Computed values

crystal, symmetry, system, theory, remark, ⁸⁹Y Fermi contact coupling a_iso [MHz], Y-89 axial HFCC b (A∥ = a_iso + 2b) [MHz]
bixbyite Y₂O₃, -, "calcium-hafnium pair (Ca_Y–Hf_Y), charge -1, spin 1/2, on the Y site with 6 O at a mean 2.28 Å and the Y site with 6 O at a mean 2.28 Å, about C1 symmetry, nucleus: Y with 6 O at 2.24 to 2.38 Å, 3.8 Å from the atom with the most spin", PBEsol on HSE06 geometries, "hardly checked against measurements for such a metal; the orbital term is left out, and may be large; the isotropic part lacks core polarization", -30.1, -2.76
alpha-Al2O3, R-3c, "C on O's site next to Y on Al's site, charge +3, spin 1/2, about C1 symmetry, nucleus: Y with 9 O at 2.01 to 3.01 Å and 1 C at 2.31 Å, part of the defect, 2.31 Å from the atom with the most spin", PBEsol on HSE06 geometries, the isotropic part lacks core polarization, -12.5, -2.45